A C atom (in C7H9O2Si; bonded to 3 H and O) of the adsorbed product of the step O-SiPh(OMe)2* + H2O → O-SiPh(OH)(OMe)* + MeOH (earlier: SiPh(OMe)3 binds at O-H and loses OMe as MeOH) on a-SiO2 (4.1 OH/nm²) (at a coverage of 0.69/nm²) was studied in r2SCAN ΔSCF on r2SCAN+rVV10 geometries (remark: not checked against measurements; one small patch, and a learned potential made the glass; the surface is metastable, as it has a lower form; the product may have lower forms), where its core-level C 1s binding-energy shift (relative to C bonded to 3 H and O in gaseous SiPh(OMe)3) equals 0.28 eV, its initial-state part of the C 1s shift (relative to C bonded to 3 H and O in gaseous SiPh(OMe)3) equals 0.77 eV and its final-state (screening) part of the C 1s shift (relative to C bonded to 3 H and O in gaseous SiPh(OMe)3) equals -0.49 eV.